Simulation summary

diamond cubic Si in Fd-3m, Zn on Si's site, charge -1, spin 1/2, about Cs symmetry, nucleus: Si with 4 Si at 2.36 Å, 7.73 Å from the atom with the most spin, mean of 2 alike; HSE06 hybrid DFT (remark: the isotropic part lacks core polarization); isotropic HFCC of ²⁹Si -5.43 MHz; axial component b of the ²⁹Si hyperfine tensor (A∥ = a + 2b) -1.72 MHz
4H-carborundum, Ni at the Si position, 4H polytype, charge -1, spin 3/2, on the hexagonal site of Si, about C3v symmetry, nucleus: Si with 4 C at 1.85 to 1.90 Å, 3.08 Å from the atom with the most spin, mean of 3 alike; DD-PBE0 on HSE06 geometries (remark: the isotropic part lacks core polarization); isotropic HFCC of ²⁹Si -0.91 MHz; axial component b of the ²⁹Si hyperfine tensor (A∥ = a + 2b) -0.56 MHz
β-trisilicon tetranitride, complex of C at the N position and B at the Si position, charge +1, spin 1/2, on the N site with 3 Si at a mean 1.73 Å, about C1 symmetry, nucleus: Si with 3 N at 1.72 to 1.73 Å and 1 C at 1.88 Å, 1.88 Å from the atom with the most spin; r2SCAN on HSE06 geometries (remark: the isotropic part lacks core polarization); isotropic HFCC of ²⁹Si 38.0 MHz; axial component b of the ²⁹Si hyperfine tensor (A∥ = a + 2b) -2.37 MHz
alpha-quartz SiO2 in P3221, Mg on Si's site next to interstitial F, charge -2, spin 1/2, about C1 symmetry, nucleus: Si with 4 O at 1.64 to 1.69 Å and 1 F at 1.77 Å, 1.67 Å from the atom with the most spin; r2SCAN on HSE06 geometries (remark: the isotropic part lacks core polarization); isotropic HFCC of ²⁹Si 35.8 MHz; axial component b of the ²⁹Si hyperfine tensor (A∥ = a + 2b) -0.77 MHz
sinoite (disilicon dinitride oxide), N monovacancy, charge -2, spin 1/2, about C1 symmetry, nucleus: Si with 1 O at 1.63 Å and 3 N at 1.72 to 1.74 Å, 5.13 Å from the atom with the most spin; r2SCAN on HSE06 geometries (remark: the isotropic part lacks core polarization); isotropic HFCC of ²⁹Si -43.8 MHz; axial component b of the ²⁹Si hyperfine tensor (A∥ = a + 2b) -1.76 MHz
zinc-blende SiGe in F-43m, P on Si's site next to interstitial H, an ordered alloy, charge +1, spin 1/2, about C3v symmetry, nucleus: Si with 4 Ge at 2.38 to 2.40 Å, 6.57 Å from the atom with the most spin, mean of 3 alike; r2SCAN on HSE06 geometries (remark: this charge is never the stable one; rough, as it's sensitive to the k-mesh; the isotropic part lacks core polarization); isotropic HFCC of ²⁹Si -11.8 MHz; axial component b of the ²⁹Si hyperfine tensor (A∥ = a + 2b) 0.36 MHz